First-principles data

Within GGA-PBEsol, Ni2CoGa (F-43m) is found to have a lowest optical phonon at the zone centre (negative if imaginary) of 178.8 cm⁻¹.
Within HSE, MgCd4Se2Te3 (R3m) (at p = 4 GPa) is found to have a lowest optical phonon at the zone centre (negative if imaginary) of 18.86 cm⁻¹.
NiTe (R-3m) (+1% strain applied along the [1-100] axis) was studied in rVV10, where its lowest optical phonon at the zone centre (negative if imaginary) equals 73.09 cm⁻¹.
Within r²SCAN, Pd4S (P-42_1c) is found to have a lowest optical phonon at the zone centre (negative if imaginary) of 56.26 cm⁻¹.
La2ScInO (P4/mmm) was studied in GGA-PBEsol, where its lowest optical phonon at the zone centre (negative if imaginary) equals 62.34 cm⁻¹.
MgCd3SeTe3 (R3m) was studied in PET-OMat-S (machine-learned potential), where its lowest optical phonon at the zone centre (negative if imaginary) equals 24.23 cm⁻¹.
Within PET-MAD-S 1.6+D3(BJ) (machine-learned potential), LuAt3 (Cmcm) is found to have a lowest optical phonon at the zone centre (negative if imaginary) of 28.27 cm⁻¹.
vacancy-ordered double perovskite Cs2TeBr6 (Fm-3m) was studied in r²SCAN, where its lowest optical phonon at the zone centre (negative if imaginary) equals 29.60 cm⁻¹.